DFT results

With HSE06 + spin-orbit coupling, we obtain for mobile holes (h⁺) in BaGeS₂ (space group P2₁/c, monoclinic) a thermopower S with 1e+18 carriers/cm³ at 300 K of 544 uV/K, a thermopower S with 1e+19 carriers/cm³ at 300 K of 347 uV/K, a thermopower S with 1e+20 carriers/cm³ at 300 K of 158 uV/K and a thermopower S with 1e+21 carriers/cm³ at 300 K of 37 uV/K.
Calculations on antiperovskite Mg₃AsN with r²SCAN yield a cell volume per atom of 14.9 A^3/atom.
With r²SCAN, we obtain for Ca₃Ce₂ZrN₆ (space group C2/m, monoclinic) (at a temperature of 300 K) a phonon thermal conductivity in the a direction inside one 100 nm grain of 4.7 W/(m K), a b-axis lattice thermal conductivity of a single 100 nm grain of 4.5 W/(m K) and a c-axis lattice thermal conductivity of a single 100 nm grain of 3.2 W/(m K).
Calculations on Cd₂P₃Cl (space group C2/c, monoclinic) with r²SCAN yield a F_vib(50 K) of 38 meV/atom, a F_vib(100 K) of 33 meV/atom, a F_vib(200 K) of 13 meV/atom, a F_vib(298 K) of -16 meV/atom, a F_vib(600 K) of -148 meV/atom and a F_vib(1000 K) of -382 meV/atom.